{"compound": "diamond cubic silicon", "system": "chlorine at a substitutional site, charge +2, 1 unpaired electron", "method": "r2SCAN", "remark": "its structure depends on the supercell's size", "shortest Cl–Si interatomic distance [Å]": 2.27, "Cl–Si distance (2nd to 4th nearest Si atoms) [Å]": 2.86}
{"compound": "amorphous aluminum tin zinc oxide (Al:Sn:Zn = 1:2:4 in atomic ratio) with interstitial hydrogen", "system": "Fermi level at the conduction band minimum, against ½H2", "method": "r2SCAN", "remark": "a learned potential made the glass; not checked against measurements", "standard deviation of the defect formation energy across sites (q = +1) [eV]": 0.30, "width (standard deviation) of the distribution of formation energies over sites for charge -1 (hydride centers only at -1) [eV]": 0.38}